Calculated properties

hexagonal Ge1 Ti1 Zr1 in P$\bar{6}$2m by PET-MAD-S 1.6 (machine-learned potential) → K$_0$ 109 GPa
Ba2SrSn2Sb4 in C2/m by PET-OMat-S (machine-learned potential) → K$_0$ 23 GPa